DFT results

When the reaction SbCl3(g) → SbCl2* + Cl* (dissociative adsorption) at the two atoms of one dimer (bare Si and bare Si) on otherwise H-passivated Si(001)-2×1 surface (cell cross-section 2.36 nm² parallel to the surface) is calculated with RPBE//r2SCAN+rVV10 (remark: not checked against measurements), the adsorption energy before reaction (negative if bound) is 0.36 eV and the reaction energy with the separated reactants as the zero of energy, to the product is -1.75 eV.
When the etch step (*Ge)2GeCl2 + HCl(g) → (*Ge)GeCl3 + *GeH (HCl breaking the Ge-Ge back bond; once the site has reacted with 1 Cl2) on 2×1-reconstructed Si₀.₅Ge₀.₅(100) surface, one Cl per dimer atom (at a site where one Ge atom starts bonded to Cl at 2.14, Cl at 2.25, Ge at 2.43, Ge at 2.53 Å, 1.22 nm² cell) is calculated with HSE06-D3(BJ)//r2SCAN+rVV10 with a CCSD(T) cluster correction (remark: not checked against measurements; includes the strain of a crowded layer; one random arrangement of the alloy), the adsorption energy before reaction (negative if bound) is -0.24 eV and the reaction energy with the separated reactants as the zero of energy is -0.67 eV.
We ran r2SCAN+rVV10 on the etch step (*Ge)2(*GeH)GeH + HBr(g) → (*Ge)2GeHBr + *GeH2 (HBr breaking the Ge-Ge dimer bond) on Ge(100)(2×1) with two H atoms per dimer (one on each Ge) (computational cell spanning 1.28 nm² in the surface plane) (remark: not checked against measurements) and found that its reactant adsorption energy (negative if bound) is -0.17 eV and its product energy minus the sum of the isolated reactant energies is -0.72 eV.
We ran rev-vdW-DF2//r2SCAN+rVV10 on the etch step (*O)SiF3 + H2O(g) → *OH + SiF3(OH)(g) (H2O breaking the last Si-O back bond; once the site has reacted with 1 HF) on amorphous SiO2 with 4.1 OH per nm² (at a site where one Si atom starts bonded to F at 1.56, F at 1.57, F at 1.57, O at 1.59 Å, 1.45 nm² cell) (remark: not checked against measurements; one patch of a glass that a learned potential made; one site of one small amorphous model; the surface is metastable, as it has a lower form) and found that its adsorption energy before reaction (negative if bound) is -0.75 eV, its energy of reaction between the separated reactants and the separated products is 0.24 eV, its reaction energy from the separated reactants to the separated products, at the best site found is 0.11 eV, its reaction energy before product desorption, relative to the separated reactants is -0.64 eV and its desorption energy of the product molecule is 0.88 eV.
When the reaction O-H* + Hf(NMe2)4 → O-Hf(NMe2)3* + HNMe2 (first ligand exchange) on m-ZrO₂(001) surface hydroxylated with 7.5 bridge-bonded OH per nm² (cell cross-section 1.07 nm² parallel to the surface) is calculated with RPBE//r2SCAN+rVV10 (remark: not checked against measurements; crowded by its periodic images), the adsorption energy before reaction (negative if bound) is 1.71 eV.
When the etch step HF(g) → F (on 1 Hf) + H (on 1 O) (HF splitting its H-F bond, starting over Hf and O) on bare amorphous HfO2 (1.19 nm² cell) is calculated with rev-vdW-DF2//r2SCAN+rVV10 (remark: not checked against measurements; one patch of a glass that a learned potential made), the adsorption energy before reaction (negative if bound) is -0.43 eV and the reaction energy with the separated reactants as the zero of energy is -2.20 eV.
We ran HSE06-D3(BJ)//r2SCAN+rVV10 on the reaction Hf(NMe2)4 → Hf(NMe2)3* + NMe2* (dissociative adsorption) on bare β-Si3N4(0001) (1.50 nm² cell) (remark: not checked against measurements) and found that its adsorption energy before reaction (negative if bound) is -6.64 eV.
When the etch step *PH + HF(g) → F (on 2 In) + *PH-H (HF splitting its H-F bond) on InP(100)-(2×2), ending in P dimers with one H each (simulation cell with a 1.39 nm² cross-section parallel to the surface) is calculated with RPBE//r2SCAN+rVV10 (remark: not checked against measurements), the adsorption energy before reaction (negative if bound) is -0.15 eV and the reaction energy with the separated reactants as the zero of energy is -0.26 eV.